First-principles data

Sc₃MoSn₂N₂ (space group P3m1) by DFT (PBEsol) → DOS within ~0.2 eV of EF 0.341 states/eV per atom, polycrystalline shear modulus in the Voigt-Reuss-Hill approximation 81.17 GPa, VRH Young's modulus 202.1 GPa, second-order elastic constant C11 235.1 GPa, second-order elastic constant C12 80.59 GPa, second-order elastic constant C13 76.44 GPa
TiSTe (space group P-3m1), biaxial ε∥ = -1.5%, (0001) plane by HSE06 hybrid DFT → DOS within ~0.2 eV of EF 0.338 states/eV per atom
hexagonal tungsten carbide (space group P-6m2), uniaxial [0001] strain of +2.4% by HSE06 hybrid DFT → DOS within ~0.2 eV of EF 0.075 states/eV per atom, strain energy 17.72 meV per atom, uniaxial stress (+ tensile, − compressive) 22.82 GPa
FeCo₂PdN (space group P4/mmm) by DFT-LDA → DOS within ~0.2 eV of EF 1.065 states/eV per atom, degree of spin polarisation around EF -54.70 %, maximum spin magnetic moment on a single atom 2.544 μB